With HSE06 hybrid DFT, we obtain for S on O's site next to Ti on Hf's site in monoclinic HfO2 (P21/c) (in its lowest form at each charge) (remark: not checked against measurements) a relaxation volume at charge -1, Fermi level at the top of the valence band of 6.7 Å3 and a charge-state -1 relaxation volume, Fermi level pinned to the conduction band edge of 6.6 Å3.